Simulation summary

Pb8S3SeTe4 (R-3m); DFT-HSE06; calculated widest gap in the density of states around E_F 0.969 eV; calculated highest occupied to lowest unoccupied eigenvalue gap 0.969 eV
CdZn3S2Te2 (Pm), neutral Cd interstitial, 32-atom cell; revM06; calculated widest gap in the density of states around E_F 2.400 eV; calculated highest occupied to lowest unoccupied eigenvalue gap 2.400 eV
Li2BaMnV2O8 (P-3), neutral O vacancy (4-fold site), 42-atom cell; DFT-HSE06; calculated widest gap in the density of states around E_F 2.159 eV; calculated highest occupied to lowest unoccupied eigenvalue gap 2.159 eV; M_tot per cell 15 μ_B; maximum spin magnetic moment on a single atom 4.356 μ_B
PbSnSSe (Pm), neutral S vacancy (next to 1 Pb and 2 Sn), 32-atom cell; HISS; calculated widest gap in the density of states around E_F 0.616 eV; calculated highest occupied to lowest unoccupied eigenvalue gap 0.616 eV